Computed values

compound & space group & system & functional & remark & result \\
\hline
Rh2CoAl & Fm-3m & (110) surface, 8.3 Å film & LDA & doubtful & spin polarization near E$_F$ -65.67 % \\
SnSi7C2Ge6 & Imm2 & neutral Sn-on-Si antisite (next to 4 Ge), 32-atom cell, from the pure elements & SevenNet-0 (machine-learned potential) & doubtful: it relaxed to a cell whose proportions differ from the given one's by over 8% & formation energy 0.7 eV \\
SrSn4 & Cmcm & (110) surface, 4.6 Å film & PBEsol & - & surface energy σ 0.5 J/m^2 \\
Sc$_3$BiS$_6$(010) & P2$_1$/m & 5.6 Å thick film & HSE06 & - & calculated min. direct gap 2.644 eV \\
ScFeCo$_2$C & P4/mmm & neutral carbon vacancy defect, periodic cell with 30 atoms & LDA & - & electronic density of states near the Fermi level (within about 0.4 eV) 0.880 states/eV per atom; spin polarization near E$_F$ -39.58 %; net spin magnetisation per cell 9.992 Bohr magnetons; largest local spin magnetic moment μ$_{spin}$ 1.904 Bohr magnetons \\
ordered MoS$_{0.5}$SeTe$_{0.5}$ & P$\bar{6}$m2 & neutral molybdenum vacancy defect (next to 3 Se and 3 Te), periodic cell with 36 atoms & HSE06 & doubtful: the moment doesn't fit the electron count, so bands are partly filled on this k-mesh & calculated HOMO-LUMO energy gap ΔE$_{HL}$ 0.000 eV; net spin magnetisation per cell 1 Bohr magnetons; largest local spin magnetic moment μ$_{spin}$ 0.225 Bohr magnetons \\
Ba2LaRuO6 & P-1, No. 2 & La_Ba^× center, 30-atom cell, from the pure elements & PBEsol & not the ground state & formation energy -1.4 eV \\
Zr4CuP & P4/mcc & neutral P-on-Cu antisite, 24-atom cell & HSE06 & - & electronic density of states near the Fermi level (within about 0.4 eV) 0.640 states/eV per atom \\